Calculated properties

compound & symmetry & case & method & remark & result \\
\hline
SnGe$_{2}$S$_{5}$Se & - & two-dimensional crystal & PBE & - & ⟨d$_{NN}$⟩ 2.471 Å; vertical height h between the lowest and highest atoms 2.994 Å; cell parameter a 6.158 Å; lattice parameter b 10.70 Å; Sn–neighbour distance averaged over the 6 closest atoms 2.600 Å; Ge–neighbour distance averaged over the 6 closest atoms 2.470 Å \\
ZrSnTe$_{4}$ & P2/m, #10 & two-dimensional crystal, 1 monolayer & PBE+D3(BJ) & - & ⟨d$_{NN}$⟩ 2.904 Å; vertical height h between the lowest and highest atoms 3.610 Å; cell parameter a 3.898 Å; lattice parameter b 7.169 Å \\
CoFe & Pm$\bar{3}$m, #221 & (110) surface, thickness t = 5.9 Å & PBEsol & - & ⟨d$_{NN}$⟩ 2.387 Å; slab thickness d between the centres of the outermost atoms 3.990 Å; shortest interatomic distance d$_{min}$ 2.351 Å \\
chalcopyrite CuInS2 & I-42d & (110) surface, 7.9 Å film & PBE & - & ⟨d$_{NN}$⟩ 2.317 Å; slab thickness d between the centres of the outermost atoms 6.309 Å; shortest interatomic distance d$_{min}$ 2.214 Å \\
Sb$_{2}$AsClBr$_{2}$ & Pmn2$_{1}$, #31 & two-dimensional crystal, 1 monolayer & PBE+D3(BJ) & doubtful: the cell's symmetry or starting geometry may have kept it from a lower structure & ⟨d$_{NN}$⟩ 2.778 Å; vertical height h between the lowest and highest atoms 7.693 Å; cell parameter a 4.140 Å; lattice parameter b 8.805 Å \\
fluorite-type CoSi2 & Fm-3m & (110) surface, 3.8 Å film & PBEsol & - & ⟨d$_{NN}$⟩ 2.264 Å; slab thickness d between the centres of the outermost atoms 2.015 Å; shortest interatomic distance d$_{min}$ 2.264 Å \\
InCu$_{3}$O$_{2}$ & R$\bar{3}$m, #166 & (0001) surface, thickness t = 6.5 Å & PBEsol & - & ⟨d$_{NN}$⟩ 1.923 Å; slab thickness d between the centres of the outermost atoms 4.172 Å; shortest interatomic distance d$_{min}$ 1.836 Å \\
MnCoSi & Pnma, #62 & (001) surface, thickness t = 6.8 Å & PBEsol & - & ⟨d$_{NN}$⟩ 2.297 Å; slab thickness d between the centres of the outermost atoms 5.524 Å; shortest interatomic distance d$_{min}$ 2.223 Å \\
GeSi3C3Sn & Cm & (010) surface, 6.9 Å film & PBEsol & - & ⟨d$_{NN}$⟩ 1.919 Å; slab thickness d between the centres of the outermost atoms 5.742 Å; shortest interatomic distance d$_{min}$ 1.800 Å \\
FeCo2 & P-3m1 & (0001) surface, 6.2 Å film & PBE & - & ⟨d$_{NN}$⟩ 2.491 Å; slab thickness d between the centres of the outermost atoms 4.048 Å; shortest interatomic distance d$_{min}$ 2.491 Å \\
MnCoPdNi & Pmm2, #25 & (110) surface, thickness t = 4.2 Å & PBEsol & - & ⟨d$_{NN}$⟩ 2.409 Å; slab thickness d between the centres of the outermost atoms 2.229 Å; shortest interatomic distance d$_{min}$ 2.323 Å \\
NbTiN2 & P-3m1 & (10-10) surface, 5.0 Å film & PBEsol & - & ⟨d$_{NN}$⟩ 2.041 Å; slab thickness d between the centres of the outermost atoms 3.705 Å; shortest interatomic distance d$_{min}$ 1.963 Å \\
ilmenite-type magnesium metagermanate & - & (11$\bar{2}$0) surface, thickness t = 5.0 Å & PBEsol & - & ⟨d$_{NN}$⟩ 1.863 Å; slab thickness d between the centres of the outermost atoms 4.250 Å; shortest interatomic distance d$_{min}$ 1.793 Å \\
PtPd & C2/m, #12 & (100) surface, thickness t = 13.7 Å & PBE & - & ⟨d$_{NN}$⟩ 2.767 Å; slab thickness d between the centres of the outermost atoms 11.48 Å; shortest interatomic distance d$_{min}$ 2.758 Å \\
CuPt-ordered In$_{0.5}$Ga$_{0.5}$As & R3m, #160 & (11$\bar{2}$0) surface, thickness t = 6.3 Å & PBE & - & ⟨d$_{NN}$⟩ 2.528 Å; slab thickness d between the centres of the outermost atoms 4.878 Å; shortest interatomic distance d$_{min}$ 2.463 Å \\
La$_{2}$Bi & I4/mmm, #139 & (100) surface, thickness t = 9.3 Å & PBEsol & - & ⟨d$_{NN}$⟩ 3.268 Å; slab thickness d between the centres of the outermost atoms 7.545 Å; shortest interatomic distance d$_{min}$ 3.151 Å \\
gamma-InSe & R3m & sheet, 1 layer & PBE+D3(BJ) & - & ⟨d$_{NN}$⟩ 2.662 Å; vertical height h between the lowest and highest atoms 5.391 Å; cell parameter a 4.027 Å \\
CdSn5O6 & Pm & sheet, 1 layer & PBE+D3(BJ) & - & ⟨d$_{NN}$⟩ 2.180 Å; vertical height h between the lowest and highest atoms 2.381 Å; cell parameter a 4.181 Å; lattice parameter b 10.75 Å \\
NiCu$_{5}$ & C2/m, #12 & (010) surface, thickness t = 7.2 Å & PBE & - & ⟨d$_{NN}$⟩ 2.496 Å; slab thickness d between the centres of the outermost atoms 5.404 Å; shortest interatomic distance d$_{min}$ 2.482 Å \\
2H delafossite copper indium oxide & - & (11$\bar{2}$0) surface, thickness t = 6.6 Å & LDA & - & ⟨d$_{NN}$⟩ 1.872 Å; slab thickness d between the centres of the outermost atoms 4.936 Å; shortest interatomic distance d$_{min}$ 1.793 Å \\
AuAg3 & P63/mmc & (0001) surface, 11.8 Å film & PBEsol & - & ⟨d$_{NN}$⟩ 2.860 Å; slab thickness d between the centres of the outermost atoms 9.391 Å; shortest interatomic distance d$_{min}$ 2.857 Å \\
HfSn2 & P6222 & (0001) surface, 7.6 Å film & PBEsol & - & ⟨d$_{NN}$⟩ 2.974 Å; slab thickness d between the centres of the outermost atoms 5.300 Å; shortest interatomic distance d$_{min}$ 2.863 Å \\
InGa4P3As2 & R3m & (11-20) surface, 6.0 Å film & PBEsol & - & ⟨d$_{NN}$⟩ 2.378 Å; slab thickness d between the centres of the outermost atoms 4.664 Å; shortest interatomic distance d$_{min}$ 2.316 Å \\
Pd$_{5}$PtGe$_{3}$ & Amm2, #38 & (010) surface, thickness t = 17.3 Å & PBEsol & - & ⟨d$_{NN}$⟩ 2.489 Å; slab thickness d between the centres of the outermost atoms 15.61 Å; shortest interatomic distance d$_{min}$ 2.404 Å \\